Simulation summary

When EuSi₂O₂N₂ [P1] is calculated with r2SCAN meta-GGA, the dNN(Si–O) is 1.61 Å, the dNN(Si–N) is 1.72 Å and the dNN(Eu–O) is 2.47 Å.